Simulation summary

ordered GaP0.5As0.5(11-20) surface [P3m1, #156], 5.9 Å film
functional: DFT (PBEsol)
surface energy σ: 0.72 J/m2

PtPd3Ni2Si3(010) surface [Amm2, #38], 10.6 Å film
functional: DFT (PBE)
remark: doubtful: it includes the strain energy of another functional's geometry
surface energy σ: 1.95 J/m2

GaAl2N2As [I-4m2], (100) surface, 5.1 Å film
functional: DFT-LDA
surface energy σ: 1.27 J/m2

w-BN [P63mc], (11-20) surface, 7.7 Å film
functional: DFT (PBE)
surface energy σ: 2.19 J/m2